First-principles data

At the r2SCAN+rVV10 level, I41md NbAs(101) on a Cmce Ga(111) substrate shows a W_sep of 2.15 J m-2, a minimum distance across the interface d_min of 2.44 Å and a contact potential of 0.15 eV.
At the HSE06 with spin–orbit coupling level, MgSe/Zn0.5Cd0.5Se on InP(001) shows a conduction-band edge of the second layer above that of the first layer of -0.931 eV, a valence-band edge of the first layer above that of the second layer of -0.842 eV, a calculated bandgap of the first layer of 3.524 eV and a calculated bandgap of the second layer of 1.751 eV.
According to r2SCAN+rVV10, P21/m MoTe2(001) on an I41/amd HfSiO4(100) substrate (remark: this method failed a lab check: work of separation) has a W_sep of 0.32 J m-2.
At the r2SCAN level, a-HfO2 with a crystalline Cr3Ir overlayer (remark: a learned potential made the glass) shows a Φ_m of the separated electrode of 4.760 eV and an unrelaxed W_ad of 2.616 J m-2.
At the r2SCAN+rVV10 level, Pm-3m PdCu3(110) on a Cmcm ScGe2(010) substrate shows a W_sep of 3.31 J m-2, a minimum distance across the interface d_min of 2.48 Å and a contact potential of 1.65 eV.
At the r2SCAN with HSE06 band edges level, CdZnTe2(110) with a Pd5In3 overlayer (remark: this method failed its lab check) shows an n-SBH of 0.55 eV and a p-SBH of 0.93 eV.
According to r2SCAN+rVV10 with HSE06 band edges, P-3m1 HfS2(0001) contacted by P-3m1 Ti2O(0001) (remark: this method failed a lab check: a barrier's change between two metals on one substrate) has an n-SBH of 0.20 eV and a p-SBH of 1.64 eV.
According to r2SCAN+rVV10, F-43m SiGe(110) on a F-43m CuBr(110) substrate has a W_sep of 1.15 J m-2, a closest atomic contact across the interface of 2.21 Å and an interface dipole of -0.03 eV.
According to r2SCAN, a-Al2O3 with a crystalline TiZrN2 overlayer, interfacial oxygen 4.5 nm⁻² (remark: a learned potential made the glass) has a Φ_m of the separated electrode of 5.380 eV.
According to r2SCAN+rVV10, Ag(111) on NbC(001) (rock salt structure) has a W_sep of 1.62 J m-2, a work of adhesion W_ad (at most 2γ_metal) of 1.62 J m-2, an angle of contact of 72 deg and an interfacial distance of 2.62 Å.
According to r2SCAN+rVV10, P-4m2 HgCdTe2(100) [zincblende (110)] on a P63mc BeO(11-20) substrate has a W_sep of 0.24 J m-2, a minimum distance across the interface d_min of 3.25 Å and an interface dipole of -0.09 eV.
According to r2SCAN+rVV10, Cmcm ZrSi(010) on an I4/mmm Li2CN2(101) substrate has a minimum distance across the interface d_min of 2.37 Å and an interface dipole of 1.12 eV.
At the r2SCAN+rVV10 level, CuZn(110) deposited on Sr-terminated SrVO3(001) (cubic perovskite structure) shows a W_sep of 0.99 J m-2, a work of adhesion W_ad (at most 2γ_metal) of 0.99 J m-2 and an angle of contact of 113 deg.
According to r2SCAN, ZnO(0001) with a ScAg overlayer has an interface energy of -4.91 J m-2.
At the r2SCAN+rVV10 with HSE06 band edges level, R-3c InF3(01-12)/P42/mnm MnF2(101) shows a valence-band edge of the film above that of the substrate of -3.02 eV and a conduction-band edge of the film above that of the substrate of -1.40 eV.
At the r2SCAN+rVV10 with HSE06 band edges level, I4/mmm Ba4Sb2O(001) contacted by P63/mmc Hf(0001) (remark: this method failed a lab check: a barrier's change between two metals on one substrate) shows an n-SBH of -0.01 eV and a p-SBH of 0.96 eV.
At the r2SCAN+rVV10 with HSE06 band edges level, Fdd2 Ag2O3(010) on F-43m InP(110) shows a valence-band edge of the film above that of the substrate of -1.16 eV and a conduction-band edge of the film above that of the substrate of -0.84 eV.
At the r2SCAN level, a-Al2O3 with a crystalline Nb overlayer, interfacial oxygen 2 nm⁻² (remark: a learned potential made the glass) shows a Φ_m of the separated electrode of 4.538 eV and an unrelaxed W_ad of 2.394 J m-2.
According to r2SCAN, amorphous SiO2/largely crystalline HfO2 with an oxide layer of 50% Ra and 50% Yb (remark: a learned potential made the glass) has a V_th shift of -0.791 V, a thickness gain of 3.121 Å and an energy per cation relative to the crystalline oxide of -0.601 eV.
According to r2SCAN+rVV10, Re(0001) deposited on TaN(10−11) (ε-TaN structure) has a W_sep of 3.79 J m-2, a work of adhesion W_ad (at most 2γ_metal) of 3.79 J m-2, an angle of contact of 80 deg and an interfacial distance of 1.53 Å.
At the r2SCAN+rVV10 with HSE06 band edges level, I41/amd YVO4(100) contacted by P63/mmc Zn(0001) (remark: this method failed a lab check: a barrier's change between two metals on one substrate) shows an n-SBH of 0.36 eV and a p-SBH of 4.09 eV.
According to r2SCAN with HSE06 band edges, a-ZrO2 with a crystalline Cu3W overlayer, interfacial oxygen 7 nm⁻² (remark: a learned potential made the glass; doubtful) has a p-SBH of 3.259 eV.
According to r2SCAN+rVV10, Pm-3m VRh3(110) on a Fd-3m Lu2Sn2O7(110) substrate (remark: this method failed a lab check: work of separation) has a W_sep of 2.26 J m-2.
At the r2SCAN+rVV10 with HSE06 band edges level, Fddd TiSi2(010) on R-3 ZnGeO3(0001) (remark: this method failed a lab check: a barrier's change between two metals on one substrate) shows an n-SBH of 0.17 eV and a p-SBH of 4.29 eV.